Al2TeSe2 in I41md, interstitial H | r2SCAN+rVV10 with HSE06 band edges | trap level Et − Ev (−1/+1) 1.39 eV | trap depth Ec − Et (−1/+1) 1.90 eV
Mg6GeO8 in Fm-3m, H in an interstitial position (H(i)) | DD-RSH-CAM | trap level Et − Ev (−1/+1) 6.87 eV | trap depth Ec − Et (−1/+1) 1.40 eV
half-Heusler ScPdSb in F-43m, Se dopant on a Sb site (Se(Sb)) | hybrid DFT (HSE06) (remark: further charges may be stable) | trap level Et − Ev (0/+1) 0.44 eV | donor ionization energy (0/+1) 0.03 eV
YSc3O6 in Ia-3, Mn dopant on a Sc site (Mn(Sc)) | hybrid DFT (HSE06) | trap level Et − Ev (0/+1) 1.62 eV | donor ionization energy (0/+1) 3.81 eV | acceptor ionization energy (−1/0) 2.55 eV | trap depth Ec − Et (−1/0) 2.88 eV
tetragonal scheelite BiVO4, Bi vacancy (Vac(Bi)) | hybrid DFT (HSE06) (remark: further charges may be stable) | trap level Et − Ev (−3/+1) 0.67 eV | trap depth Ec − Et (−3/+1) 2.62 eV
anhydrite (CaSO4), Cl dopant on an O site (Cl(O)), on the 8g position, fractional coordinates 0.17, 0.51, 0.25 | hybrid DFT (HSE06) | trap level Et − Ev (−1/+1) 3.74 eV | trap depth Ec − Et (−1/+1) 4.35 eV
monoclinic ZrO2, Si dopant on a Zr site neighboring a Ti dopant on a Zr site (Si(Zr)–Ti(Zr)) | hybrid DFT (HSE06) (remark: the host may rearrange around Si_Zr–Ti_Zr(+2); the host may rearrange around Si_Zr–Ti_Zr(+3)) | trap level Et − Ev (+2/+3) 0.30 eV | trap depth Ec − Et (+2/+3) 4.90 eV
TlCuThSe3 in Cmcm, Tl-on-Cu antisite (Tl(Cu)) | r2SCAN+rVV10 with HSE06 band edges (remark: further charges may be stable) | trap level Et − Ev (0/+2) 0.72 eV | trap depth Ec − Et (0/+2) 1.54 eV | trap level Et − Ev (−2/0) 1.82 eV | trap depth Ec − Et (−2/0) 0.44 eV | trap level Et − Ev (−3/−2) 2.23 eV | trap depth Ec − Et (−3/−2) 0.03 eV
CaAs in P-62m, As vacancy (V(As)), 4h position, fractional coordinates 1/3, 2/3, 0.22 | hybrid DFT (HSE06) | trap level Et − Ev (0/+1) 0.37 eV | donor ionization energy (0/+1) 0.02 eV
Nd(IO3)3 in P21/c, Nd vacancy (V(Nd)) | hybrid DFT (HSE06) (remark: 4f levels left out) | trap level Et − Ev (−3/+1) 1.97 eV | trap depth Ec − Et (−3/+1) 2.94 eV
HgCd3Se4 in P-43m, Se on Hg's site | r2SCAN+rVV10 with HSE06 band edges | trap level Et − Ev (+1/+2) 0.16 eV | trap depth Ec − Et (+1/+2) 0.91 eV | trap level Et − Ev (0/+1) 0.38 eV | donor ionization energy (0/+1) 0.68 eV
Cd4TeSeS2 in I-42m, F dopant on a Te site (F(Te)) | hybrid DFT (HSE06) | trap level Et − Ev (0/+1) 1.57 eV | donor ionization energy (0/+1) 0.02 eV